First-principles data

Measurements on unstrained AlP (F-43m) find a bulk modulus of 95 GPa. At the DFT (PBEsol) level, zinc-blende AlP (F-43m) (+2% biaxial strain in the (001) plane) shows a bulk modulus of 80 GPa.